| formula | system | theory | remark | result |
|---|---|---|---|---|
| Cu2O(100) with 5.6 bridging OH per nm² (a model of copper's native oxide) | HfCl4 adsorbed on a full inhibitor layer of aniline (bound by aniline + OH* → C6H6N* + H2O; 4.2 per nm²), less one molecule per cell,, 1.43 nm² cell, gas at 10 Pa | transition-state theory on HSE06-D3(BJ)//r2SCAN+rVV10 | not checked against measurements; with estimated vibrations | log10 of the equilibrium site occupancy (fraction of sites) by the intact molecule at 250 °C, neglecting reactions -0.1 |
| AlN(0001) with 0.75 ML NH$_2$ + 0.25 ML NH$_3$ on the surface Al atoms | MoF6 adsorbed, 1.00 nm² cell, gas at 10 Pa | transition-state theory on ωB97M-V//r2SCAN+rVV10 | not checked against measurements; includes a surface proton's move; the polar slab has an unscreened field | log10 of the equilibrium site occupancy (fraction of sites) by the intact molecule at 250 °C, neglecting reactions -1.8 |
| Ru(0001) (clean surface) | tris(dimethylamino)silane adsorbed, 1.01 nm² cell, gas at 10 Pa | transition-state theory on rev-vdW-DF2//r2SCAN+rVV10 | this method missed its lab check on desorption | log10 of the equilibrium site occupancy (fraction of sites) by the intact molecule at 250 °C, neglecting reactions -2.3 |
| methylated amorphous SiO2 (a model of SiOCH), with 2.8 Si-CH3 and 1.4 OH per nm² | pentakis(dimethylamido)tantalum adsorbed on a full inhibitor layer of bis(dimethylamino)dimethylsilane (bound by SiMe2(NMe2)2 + H* → SiC4H12N* + C2H7N; 0.7 per nm²), 1.45 nm² cell, gas at 10 Pa | transition-state theory on HSE06-D3(BJ)//r2SCAN+rVV10 | not checked against measurements; one patch of a glass that a learned potential made; the slab may have a lower form; with estimated vibrations | log10 of the equilibrium site occupancy (fraction of sites) by the intact molecule at 250 °C, neglecting reactions -8.6 |
| β-Si$_3$N$_4$(0001) with surface group densities of 6.0 nm⁻² (OH) and 6.0 nm⁻² (NH) | bis(ethylcyclopentadienyl)ruthenium adsorbed on a full inhibitor layer of bis(dimethylamino)dimethylsilane (bound by SiMe2(NMe2)2 + H* → SiC4H12N* + C2H7N; 2.0 per nm²), 1.50 nm² cell, gas at 10 Pa | transition-state theory on optB88-vdW//r2SCAN+rVV10 | not checked against measurements; the slab has a lower form; with estimated vibrations | log10 of the equilibrium site occupancy (fraction of sites) by the intact molecule at 250 °C, neglecting reactions -7.5 |
| Cu(111) (clean surface) | bis(cyclopentadienyl)cobalt adsorbed on a full inhibitor layer of aniline (bound by aniline → C6H6N* + ½ H2; 5.4 per nm²), 1.48 nm² cell, gas at 10 Pa | transition-state theory on rev-vdW-DF2//r2SCAN+rVV10 | not checked against measurements; with estimated vibrations | log10 of the equilibrium site occupancy (fraction of sites) by the intact molecule at 250 °C, neglecting reactions -7.4 |
| Mo(110) (clean surface) | MoO2Cl2 adsorbed on a full inhibitor layer of pyrrole (bound by pyrrole → C4H4N* + ½ H2; 4.6 per nm²), less one molecule per cell,, 1.54 nm² cell, gas at 10 Pa | transition-state theory on optB88-vdW//r2SCAN+rVV10 | not checked against measurements; the inhibitors move aside, over an unknown barrier; with estimated vibrations | log10 of the equilibrium site occupancy (fraction of sites) by the intact molecule at 400 °C, neglecting reactions 0.0 |
| amorphous WO$_3$ with an OH density of 4.1 nm⁻², as a model of native W oxide | acetic acid adsorbed, 1.46 nm² cell, gas at 10 Pa | transition-state theory on r2SCAN+rVV10 | not checked against measurements; one patch of a glass that a learned potential made | log10 of the equilibrium site occupancy (fraction of sites) by the intact molecule at 250 °C, neglecting reactions -3.2 |
| amorphous HfO$_2$ with 6.7 OH per 100 Å² of surface | pentakis(dimethylamido)tantalum adsorbed, 1.19 nm² cell, gas at 10 Pa | transition-state theory on r2SCAN+rVV10 | not checked against measurements; a lower, reacted state exists; one patch of a glass that a learned potential made | log10 of the equilibrium site occupancy (fraction of sites) by the intact molecule at 250 °C, neglecting reactions -3.8 |
| clean TiN (100) facet | W(CO)6 adsorbed, 1.16 nm² cell, gas at 10 Pa | transition-state theory on r2SCAN+rVV10 | not checked against measurements | log10 of the equilibrium site occupancy (fraction of sites) by the intact molecule at 250 °C, neglecting reactions -0.1 |
| amorphous Al2O3 with 7.2 OH per nm² | diethyl disulfide adsorbed, 1.11 nm² cell, gas at 10 Pa | transition-state theory on optB88-vdW//r2SCAN+rVV10 | not checked against measurements; one patch of a glass that a learned potential made; the slab has a lower form | log10 of the equilibrium site occupancy (fraction of sites) by the intact molecule at 250 °C, neglecting reactions -2.0 |
| W(110) (clean surface) | octylphosphonic acid adsorbed, 1.48 nm² cell, gas at 10 Pa | transition-state theory on r2SCAN+rVV10 | crowded by its periodic images | log10 of the equilibrium site occupancy (fraction of sites) by the intact molecule at 250 °C, neglecting reactions 0.0 |
| clean TiSi$_2$(001) with the C54 structure | tricarbonyl(trimethylenemethane)ruthenium adsorbed on a full inhibitor layer of aniline (bound by aniline → C6H6N* + H*; 4.5 per nm²), 1.57 nm² cell, gas at 10 Pa | transition-state theory on rev-vdW-DF2//r2SCAN+rVV10 | not checked against measurements; the slab has a lower form; with estimated vibrations | log10 of the equilibrium site occupancy (fraction of sites) by the intact molecule at 250 °C, neglecting reactions -11.2 |